{"formula": "Na4TiO4", "sg": "P-1", "case": "neutral Na vacancy (site 2 of 4), 36-atom cell", "xc": "r²SCAN+rVV10", "total spin magnetic moment of the cell [Bohr magnetons]": 1, "largest atomic spin magnetic moment [Bohr magnetons]": 0.316}
{"formula": "CuYF6", "sg": "R-3, No. 148", "case": "neutral Y-on-Cu antisite defect, 32-atom supercell", "xc": "GGA-PBEsol", "total spin magnetic moment of the cell [Bohr magnetons]": 6, "largest atomic spin magnetic moment [Bohr magnetons]": 1.156}